First-principles data

When Ag3PSe4 (Pmn21) is calculated with RS-DDH, the computed largest E_g near the Fermi energy is 1.287 eV and the computed HOMO-LUMO gap is 1.287 eV.
When silica (P1) is calculated with MS-B86bl, the computed largest E_g near the Fermi energy is 6.450 eV and the computed HOMO-LUMO gap is 6.450 eV. In the lab, SiO2 (amorphous) shows a band gap of 8.9 eV (approximate).
When Ba substituting for Rb in Rb2Pt3Se4 (Fmmm) (1 in 8) is calculated with DFT-HSE06, the computed largest E_g near the Fermi energy is 1.827 eV and the computed HOMO-LUMO gap is 0.000 eV.
When Mo substituting for Si in chalcopyrite MgSiP2 (I-42d) (1 in 16) is calculated with r2SCAN+rVV10, the computed largest E_g near the Fermi energy is 0.795 eV and the computed HOMO-LUMO gap is 0.795 eV. In experiments on undoped MgSiP2 (chalcopyrite, I-42d), the band gap is 2.03 eV (298 K, pseudodirect, E perpendicular to c, photoconductivity).